Computed values

| formula | symmetry | theory | direct absorption edge (α = 10 μm⁻¹) [eV] | absorption coefficient at 589 nm from direct transitions [per μm] | ideal PCE at 0.5 μm absorber thickness (direct transitions only) [%] |
|---|---|---|---|---|---|
| NaTl₂MoF₆ | No. 225 | r²SCAN+U shifted to the HSE06 gap | 5.08 | 0.00 | 0.3 |